Computed values

- ordered Ba₂Ge₀.₅Si₀.₅S₄ (Pmc2₁): r²SCAN+rVV10 and r²SCAN maximum thickness-shear-mode (TSM) coupling coefficient k² 0.2 %, highest transverse thin-film piezoelectric coefficient e31,f 0.08 C/m2, max. energy harvesting FoM 0.05 GPa
- WOF4 (I4): hybrid DFT (HSE06) clamped-ion dielectric permittivity ε(∞) 2.59, refr. index 1.61, birefringence Δn 0.189, optical reflectivity at photon energies below Eg 0.054, electronic polarisability 6.52 Å³ per formula unit
- Ge₉Li₄O₂₀ (C2): DFT (r2SCAN) (remark: has imaginary modes) min. phonon freq. (imag. as negative) -104 1/cm, ω_max 943 1/cm, ωLO,max at Γ 943 1/cm
- AgF₃Ni (Pnma), for T = 300 K: r²SCAN+U lattice thermal conductivity 1.6 W m⁻¹ K⁻¹, lattice thermal conductivity κl in the absence of isotopic disorder 1.7 W m⁻¹ K⁻¹, lattice thermal conductivity κL for 100 nm grains 1.5 W m⁻¹ K⁻¹, thermal diffusivity α (lattice only) 0.54 mm²/s, constant-volume volumetric heat capacity ρc_v 3.03 MJ/(m³ K), heat-capacity-weighted anharmonic phonon linewidth as a percentage of frequency 7.0
- HgBr2 (P-3m1), electrons: HSE06+SOC thermoelectric power (TEP) at 900 K with doping of 1e+18 per cubic centimetre -468 uV/K, thermoelectric power (TEP) at 900 K with doping of 1e+19 per cubic centimetre -274 uV/K, thermoelectric power (TEP) at 900 K with doping of 1e+20 per cubic centimetre -115 uV/K
- FeSe₅Th₂ (C2/c), for T = 300 K: DFT (r2SCAN) grain-interior phonon thermal conductivity parallel to a at 100 nm grain size 1.0 W m⁻¹ K⁻¹, b-axis lattice thermal conductivity of a single 100 nm grain 0.81 W m⁻¹ K⁻¹, κL along c in a single 100 nm grain 1.2 W m⁻¹ K⁻¹
- rock-salt potassium bromide (Fm-3m): hybrid DFT (HSE06) clamped-ion dielectric permittivity ε(∞) 2.45, refr. index 1.57, birefringence Δn 0.000, optical reflectivity at photon energies below Eg 0.049, electronic polarisability 5.45 Å³ per formula unit [expt.: electronic permittivity 2.36 (NaCl structure, 290 K), refractive index 1.56 (at 632 nm)]
- quadruple perovskite Cu₃Fe₄O₁₂Sm: r²SCAN+U ΔEf -1.62 eV/atom
- VBe₁₂ (vanadium beryllide) (I4/mmm): DFT (r2SCAN) (remark: without LO-TO splitting) top zone-centre optical mode 881 1/cm
- beta-zirconium nitride iodide, for T = 600 K: r²SCAN+rVV10 median velocity of phonons carrying heat along the worst-conducting direction 1.7 km/s, median relaxation time of heat-carrying phonons along the lowest-κ direction 61 ps
- Ba₂GeO₄ (barium orthogermanate) (P2₁/c): DFT (r2SCAN) average phonon frequency of the Ba atoms 99 1/cm, average phonon frequency of the Ge atoms 298 1/cm, average phonon frequency of the O atoms 379 1/cm
- O₇ReTb₃ (Amm2): DFT (r2SCAN) (remark: without LO-TO splitting) top zone-centre optical mode 812 1/cm
- h-tungsten(VI) oxide (P6₃/mcm): DFT (r2SCAN) calculated spin-orbit-corrected direct band-gap energy 1.48 eV [expt.: WO3 (P21/c): smallest direct gap 3.5 eV (direct optical gap, photoelectrochemical)]
- AuHoSn (F-43m), holes: hybrid DFT (HSE06) (PF/τ)_max (300 K) 12 ×10¹⁰ W/(m K² s), (PF/τ)_max (600 K) 31 ×10¹⁰ W/(m K² s), (PF/τ)_max (900 K) 52 ×10¹⁰ W/(m K² s)
- NZP-type calcium zirconium phosphate, n-type carriers: r²SCAN+SOC (remark: The electrons are so heavy that they may hop rather than move in bands, which the calculation assumes) thermoelectric power (TEP) at 300 K with doping of 1e+18 per cubic centimetre -740 uV/K, thermoelectric power (TEP) at 300 K with doping of 1e+19 per cubic centimetre -542 uV/K, thermoelectric power (TEP) at 300 K with doping of 1e+20 per cubic centimetre -342 uV/K, thermoelectric power (TEP) at 300 K with doping of 1e+21 per cubic centimetre -130 uV/K
- Cu₂Li₃O₄ (C2/m): DFT (r2SCAN) shortest Cu–O distance 1.88 Å, shortest Li–O distance 1.88 Å